Calculated properties

r²SCAN shifted to the HSE06 gap predicts that LiUNbO6 (P21/c) has a refractive index at long wavelengths of 2.04, an electronic permittivity of 4.16, a refractive index at 589 nm of 2.10, a birefringence at long wavelengths of 0.043, a birefringence at 589 nm of 0.013 and a Abbe number of 23.
r²SCAN shifted to the HSE06 gap predicts that orthorhombic NaKRb$_{2}$O$_{2}$ (Ibam, No. 72) has an onset of direct absorption at 1 per μm of 3.51 eV, a computed onset above band gap of 0.30 eV, an onset of direct absorption at 10 per μm of 4.27 eV, a direct absorption at 589 nm of 0.00 per μm and an efficiency of an ideal solar cell 0.5 μm thick by direct absorption of 1.2 %.
r2SCAN gives tetragonal AlRh$_{4}$ (I4/m, No. 87) a shear modulus of 112 GPa, a Young's modulus of 292 GPa, a Poisson ratio of 0.30, a density of 10.6 g/cm³, a hydrostatic bulk modulus of 248 GPa and a universal anisotropy index of 0.74.
r2SCAN gives trigonal Ga$_{3}$NiY$_{2}$ (P3m1, No. 156) a wavelength (dip in reflectance) of 720 nm and a reflectance (dip in reflectance) of 49 %.
r2SCAN predicts that orthorhombic ZnAgLa (Pnma, No. 62) has a plasma frequency of 3.24 eV, a rms Fermi velocity of 3.97 ×10⁵ m/s, a resistivity times mean free path of 20.7 ×10⁻¹⁶ Ω m², a lowest plasma frequency of 2.72 eV, a highest plasma frequency of 3.55 eV and a resistivity times mean free path along best axis of 18.5 ×10⁻¹⁶ Ω m².
r2SCAN gives YMnNiSi2 (I-4m2) a states at the Fermi level of 0.42 per eV per atom.
r²SCAN+rVV10 gives monoclinic Sc$_{5}$FrSe$_{8}$ (C2/m, No. 12) a formation energy of -1.97 eV per atom.
r²SCAN+rVV10 predicts that monoclinic C$_{9}$H$_{15}$ClN$_{2}$O$_{3}$ (P2$_{1}$, No. 4) has an electron density of states mass of 4.1 m_e, an effective density of conduction states at 300 K of 2.1e+20 per cm³, a distance to the next conduction band of 0.40 eV, a hole mass of 4.8 m_e, a hole density of states mass of 4.4 m_e and an effective density of valence states at 300 K of 2.3e+20 per cm³.